{"formula": "Pd2CsF5", "sg": "Imma, No. 74", "xc": "PBE", "ρ_calc [g/cc]": 5.00, "energy relative to competing phases [meV atom⁻¹]": 0, "E_coh per atom [eV atom⁻¹]": 3.37}
{"formula": "YTlS2", "sg": "R-3m, No. 166", "xc": "HSEsol", "volume [Å³ per atom]": 25}